First-principles data

At the r²SCAN level, C migration by the interstitial mechanism in Ti5Si3 in P63/mcm (at the highest saddle for diffusion in three dimensions, C next to 2 Si and 3 Ti) shows a lower vibrational energy ħω of C perpendicular to the migration path (host atoms fixed) of 53 meV and a higher C vibrational frequency ħω normal to the jump path in a rigid host lattice of 102 meV. At the r²SCAN level, C trapped at a vacancy of Si in ZrSi2 in Cmcm (the lowest of the inequivalent Si sites, C next to 2 Si) shows a smallest ħω of the three localized C modes in a rigid host lattice of 31 meV, a C vibrational energy ħω (middle of three modes, frozen host lattice) of 42 meV and a vibrational quantum hν of C in a rigid host (stiffest of three modes) of 54 meV.